Calculated properties

Task: estimate the DFT-r2SCAN result for MoSr3N4 (Pmn21, No. 31).
Answer: calculated least direct gap 2.63 eV

Task: estimate the DFT-HSE06 result for Sr5Ge2P6 (Pbam, No. 55).
Answer: calculated least direct gap 0.41 eV, calculated band gap with spin-orbit coupling 0.30 eV and calculated least direct gap with spin-orbit coupling 0.40 eV

Task: estimate the DFT-r2SCAN result for LaPuH5 (Cc).
Answer: calculated least direct gap 0.32 eV and calculated band gap with spin-orbit coupling 0.16 eV

Q: What does r2SCAN+rVV10 give for KInHfTe3 (P21/m)?
A: The calculated least direct gap is 0.46 eV and the calculated band gap with spin-orbit coupling is 0.26 eV.